DFT results

Calculations on randomly distributed Si vacancies in Ni₂Si (dinickel silicide) (space group Pnma) (6.2 per 100 lattice sites, or 19% of the Si sites) with DFT (PBEsol) yield a ρ of 7.62 g/cm³ and a ΔV/V0 vs. the defect-free crystal with equal site count (uncertainty ≥ 0.5 percentage points) of -3.7 %.

With r2SCAN+rVV10, we obtain for the P21/c monoclinic phase of Hf₀.₅Zr₀.₅O₂ with Ge dopants occupying 6.25% of cation sites (clamped to the polar phase's (111) plane at -1% biaxial strain, in its own lowest orientation, one quasi-random Hf15Zr15Ge2O64 cell) (remark: the monoclinic phase is strongly distorted) a mass density of 7.816 g/cm³ and an effective polar optical phonon frequency of 301 cm-1.

Calculations on P21/c ZrO₂ with 3.12% of the cations replaced by Ca, charge-balanced by O vacancies at 1.56% site concentration (clamped to the polar phase's (111) plane at +3% biaxial strain, in its own lowest orientation, one quasi-random Zr31CaO63 cell) with r2SCAN+rVV10 yield a mass density of 5.819 g/cm³ and an effective polar optical phonon frequency of 333 cm-1.

With r2SCAN+rVV10, we obtain for polar Pca2₁ ZrO₂ containing Sc on 6.25% of cation sites together with compensating O-site vacancies on 1.56% of O sites ((111) film at +2% biaxial strain, one quasi-random Zr30Sc2O63 cell) a mass density of 5.746 g/cm³ and an effective polar optical phonon frequency of 277 cm-1.

With r2SCAN+rVV10, we obtain for Y-doped polar orthorhombic (Pca2_1) HfO₂ with Y on 6.25% of cation sites, compensating vacancies on 1.56% and uncompensated vacancies on 1.56% of the O sites (stress-free, one quasi-random Hf30Y2O62 cell) a mass density of 10.142 g/cm³ and an effective polar optical phonon frequency of 307 cm-1.

With rev-vdW-DF2, we obtain for solid Zn2(C6H14NO)2(Et)2 (C6H14NO has SMILES CC([O-])CCN(C)C) (molecular crystal, space group P-1, 2 formula units per primitive cell) (remark: the volume may be wrong, to judge by measurements) a density of 1.411 g/cm³ and a lowest optical phonon frequency at q = 0 of 41 cm-1.

Calculations on tetragonal (P42/nmc) ZrO2 with Lu on 3.12% of the cation sites and Nb on 3.12% of the cation sites (stress-free, one quasi-random Zr30LuNbO64 cell) with r2SCAN+rVV10 yield a mass density of 6.217 g/cm³ and an effective polar optical phonon frequency of 210 cm-1.

With r2SCAN+rVV10, we obtain for polar orthorhombic (Pca21) ZrO2 with Y on 6.25% of the cation sites, Ga on 6.25% of the cation sites and compensating vacancies on 3.12% of the O sites (stress-free, one quasi-random Zr28Y2Ga2O62 cell) a mass density of 5.897 g/cm³ and an effective polar optical phonon frequency of 237 cm-1.

Calculations on solid Ru(C5H7O3)3 (C5H7O3 has SMILES COC(=O)C=C(C)[O-]) (molecular crystal, space group P-1, 2 formula units per primitive cell, hypothetical packing copied from the Al analogue) with rev-vdW-DF2 yield a density of 1.644 g/cm³.

With r2SCAN+rVV10, we obtain for polar orthorhombic (Pca21) Hf0.5Zr0.5O2 with uncompensated vacancies on 1.56% of the O sites ((111) film at -2% biaxial strain, one quasi-random Hf16Zr16O63 cell) a mass density of 8.456 g/cm³ and an effective polar optical phonon frequency of 325 cm-1.

Calculations on site-exchange disorder in Al₃Ta (tantalum trialuminide) (space group I4/mmm) (D022 structure, long-range order parameter 0.00, where 1 is ordered and 0 random) with DFT (PBEsol) (remark: a cell changed shape, which a film might not allow) yield a ρ of 6.68 g/cm³ and a ΔV/V0 vs. the defect-free crystal with equal site count (uncertainty ≥ 0.5 percentage points) of 4.3 %.

Calculations on polar Pca2₁ ZrO₂ containing Ba on 3.12% of cation sites together with compensating O-site vacancies on 1.56% of O sites ((111) film at -1% biaxial strain, one quasi-random Zr31BaO63 cell) with r2SCAN+rVV10 yield a mass density of 6.102 g/cm³ and an effective polar optical phonon frequency of 307 cm-1.

Calculations on Lu-doped wurtzite AlN with Lu on 16.7% of cation sites ((0001) film at 0% biaxial strain, one quasi-random Al40Lu8N48 cell) with r2SCAN+rVV10 yield a mass density of 4.850 g/cm³, an effective frequency of polar phonons polarized perpendicular to c of 626 cm-1 and a c-axis effective polar phonon wavenumber of 544 cm-1.

Calculations on solid Cd2(S2CNEt2)4 (molecular crystal, space group P21/c, 2 formula units per primitive cell) with rev-vdW-DF2 yield a density of 1.708 g/cm³, a unique-axis lattice constant of 10.741 Å and a lowest optical phonon frequency at q = 0 of 22 cm-1.

With r2SCAN+rVV10, we obtain for polar orthorhombic (Pca21) HfO2 with Te on 3.12% of the cation sites (stress-free, one quasi-random Hf31TeO64 cell) a mass density of 10.427 g/cm³ and an effective polar optical phonon frequency of 306 cm-1.

With r2SCAN+rVV10, we obtain for the P21/c monoclinic phase of Hf₀.₅Zr₀.₅O₂ with Ce dopants occupying 3.12% of cation sites (stress-free, one quasi-random Zr16Hf15CeO64 cell) a mass density of 7.884 g/cm³ and an effective polar optical phonon frequency of 344 cm-1.

With r2SCAN+rVV10, we obtain for B-doped wurtzite AlN with B on 8.33% of cation sites ((0001) film at 0% biaxial strain, one quasi-random Al44B4N48 cell) a mass density of 3.306 g/cm³, an effective frequency of polar phonons polarized perpendicular to c of 674 cm-1 and a c-axis effective polar phonon wavenumber of 619 cm-1.

With rev-vdW-DF2, we obtain for solid Cu2(iPr-guan)2 (molecular crystal, space group C2221, 2 formula units per primitive cell) a density of 1.314 g/cm³, a smallest lattice constant of 9.844 Å, a second-smallest lattice parameter, median(a, b, c) of 11.272 Å and a largest of the lattice parameters a, b and c of 21.309 Å.

Calculations on Ti-doped tetragonal ZrO₂ (P42/nmc) with 18.8% of the cation sites substituted (stress-free, one quasi-random Zr26Ti6O64 cell) with r2SCAN+rVV10 (remark: the tetragonal cell is distorted, and is tetragonal only on average) yield a mass density of 5.742 g/cm³ and an effective polar optical phonon frequency of 240 cm-1.

With DFT (PBEsol), we obtain for Pd randomly substituted for Al in Al₃Pd₂ (space group P-3m1) (6.0 per 100 lattice sites, or 10% of the Al sites) a ρ of 6.67 g/cm³ and a ΔV/V0 vs. the defect-free crystal with equal site count (uncertainty ≥ 0.5 percentage points) of 0.2 %.

With r2SCAN+rVV10, we obtain for tetragonal (P42/nmc) Hf0.5Zr0.5O2 with Be on 3.12% of the cation sites and compensating vacancies on 1.56% of the O sites (clamped to the polar phase's (001) plane at +2% biaxial strain, in its own lowest orientation, one quasi-random Zr16Hf15BeO63 cell) (remark: the tetragonal cell is distorted, and is tetragonal only on average) a mass density of 7.749 g/cm³ and an effective polar optical phonon frequency of 235 cm-1.

Calculations on charge-compensated Co-doped tetragonal ZrO₂ (P42/nmc) with Co on 6.25% of cation sites and vacancies on 3.12% of O sites (stress-free, one quasi-random Zr30Co2O62 cell) with r2SCAN+rVV10 yield a mass density of 5.991 g/cm³ and an effective polar optical phonon frequency of 226 cm-1.

Calculations on Pca2_1 HfO₂:(La,Ce) with 12.5% La and 6.25% Ce on the cation sublattice and 3.12% charge-compensating V_O on the O sublattice (stress-free, one quasi-random Hf26La4Ce2O62 cell) with r2SCAN+rVV10 (remark: the polar phase is strongly distorted) yield a mass density of 9.605 g/cm³ and an effective polar optical phonon frequency of 272 cm-1.

With r2SCAN+rVV10, we obtain for charge-compensated Yb-doped tetragonal ZrO₂ (P42/nmc) with Yb on 12.5% of cation sites and vacancies on 3.12% of O sites (stress-free, one quasi-random Zr28Yb4O62 cell) a mass density of 6.532 g/cm³ and an effective polar optical phonon frequency of 250 cm-1.

With r2SCAN+rVV10, we obtain for polar Pca2₁ ZrO₂ containing Y on 6.25% of cation sites together with compensating O-site vacancies on 1.56% of O sites ((001) film at 0% biaxial strain, one quasi-random Zr30Y2O63 cell) a mass density of 5.942 g/cm³ and an effective polar optical phonon frequency of 298 cm-1.

With r2SCAN+rVV10, we obtain for P21/c Hf₀.₅Zr₀.₅O₂ with 12.5% of the cations replaced by Er, charge-balanced by O vacancies at 3.12% site concentration (stress-free, one quasi-random Hf14Zr14Er4O62 cell) a mass density of 8.004 g/cm³ and an effective polar optical phonon frequency of 338 cm-1.

With DFT (PBEsol), we obtain for randomly distributed O interstitials in AlMo₃ (space group Pm-3n) (6.2 per 100 lattice sites) a ρ of 8.60 g/cm³ and a ΔV/V0 vs. the defect-free crystal with equal site count (uncertainty ≥ 0.5 percentage points) of 4.1 %.

Calculations on monoclinic (P21/c) HfO2 with N on 3.12% of the anion sites and compensating vacancies on 1.56% of the O sites (clamped to the polar phase's (001) plane at +2% biaxial strain, in its own lowest orientation, Hf32O61N2 cell) with r2SCAN+rVV10 yield a mass density of 10.114 g/cm³ and an effective polar optical phonon frequency of 348 cm-1.

With rev-vdW-DF2, we obtain for solid Ti(C15H28N3)(NMe2)3 (C15H28N3 has SMILES CN(C)C(=NC1CCCCC1)[N-]C1CCCCC1) (molecular crystal, space group P21/c, 4 formula units per primitive cell) a density of 1.172 g/cm³, a unique-axis lattice constant of 11.077 Å and a lowest optical phonon frequency at q = 0 of 27 cm-1.

Calculations on charge-compensated Mg-doped tetragonal ZrO₂ (P42/nmc) with Mg on 3.12% of cation sites and vacancies on 1.56% of O sites (clamped to the polar phase's (111) plane at +2% biaxial strain, in its own lowest orientation, one quasi-random Zr31MgO63 cell) with r2SCAN+rVV10 (remark: the tetragonal cell is distorted, and is tetragonal only on average) yield a mass density of 5.865 g/cm³ and an effective polar optical phonon frequency of 229 cm-1.

Calculations on polar orthorhombic ZrO₂ (space group 29) with a cation-site Si fraction of 6.25% ((111) film at -1% biaxial strain, one quasi-random Zr30Si2O64 cell) with r2SCAN+rVV10 yield a mass density of 5.916 g/cm³ and an effective polar optical phonon frequency of 291 cm-1.

With r2SCAN+rVV10, we obtain for wurtzite AlN with Er on 25% of the cation sites (stress-free, one quasi-random Al36Er12N48 cell) a mass density of 5.328 g/cm³, an effective frequency of polar phonons polarized perpendicular to c of 582 cm-1 and a c-axis effective polar phonon wavenumber of 493 cm-1.